Calculated properties

Task: estimate the PBE result for Ti3Fe2Ge (space group Fd-3m, no. 227).
Answer: formation energy from the elements -0.42 eV/atom

Q: What does PBE give for ZrBrCl (space group P4/nmm, no. 129)?
A: The formation energy from the elements is -0.87 eV/atom.

Q: What does revTPSS give for NiGe (space group P213) (remark: doubtful: it includes the strain energy of another functional's geometry)?
A: The formation energy from the elements is -0.29 eV/atom.

Task: estimate the optB86b-vdW result for cadmium hafnate (space group C2/m, no. 12) (remark: doubtful: it includes the strain energy of another functional's geometry).
Answer: formation energy from the elements -2.65 eV/atom

Task: estimate the r²SCAN result for SnWO5 (space group I4mm, no. 107).
Answer: formation energy from the elements -1.85 eV/atom

Task: estimate the PBE+D3(BJ) result for Zr3S2Se4 (space group P-3m1, no. 164).
Answer: formation energy from the elements -1.45 eV/atom

Q: What does PBE give for LuScTa2O8 (space group P2)?
A: The formation energy from the elements is -3.26 eV/atom.

Task: estimate the PET-MAD-S 1.6 (machine-learned potential) result for Ta2Nb3C5 (space group R-3m, no. 166).
Answer: formation energy from the elements -0.71 eV/atom

Task: estimate the LDA result for BiVSe4 (space group P21/m) (started as P21).
Answer: formation energy from the elements -0.26 eV/atom

Q: What does PBE+U give for Co2ZnNb2O8 (space group C2/c)?
A: The formation energy from the elements is -2.31 eV/atom.

Q: What does LDA give for NbSSe (space group R3m, no. 160) (remark: doubtful: it includes the strain energy of another functional's geometry)?
A: The formation energy from the elements is -1.08 eV/atom.

Task: estimate the PBE result for MnV2CSn (space group P4/mmm, no. 123).
Answer: formation energy from the elements -0.16 eV/atom

Task: estimate the PBE result for platinum digermanide (space group Pnnm, no. 58).
Answer: formation energy from the elements -0.34 eV/atom

Q: What does LDA give for Al3Sb2As (space group P3m1, no. 156)?
A: The formation energy from the elements is -0.26 eV/atom.

Q: What does PET-OMat-S (machine-learned potential) give for Mg3PbS4 (space group Pm-3m, no. 221)?
A: The formation energy from the elements is -1.06 eV/atom.

Task: estimate the vdW-DF-C09 result for PbSnSSe (space group Amm2, no. 38).
Answer: formation energy from the elements -0.63 eV/atom